## a 3-atom Bi cluster on monolayer MoTe2, unreacted with the surface
r2SCAN+rVV10 results
remark: this method missed its lab check
ΔE(upright or heaped − flat-lying): 1.09 eV

## Bi_3 cluster supported on a WS₂ monolayer, unreacted with the surface
DFT-PBEsol results
remark: the same calculation in r2SCAN+rVV10 missed its lab check
ΔE(upright or heaped − flat-lying): 0.18 eV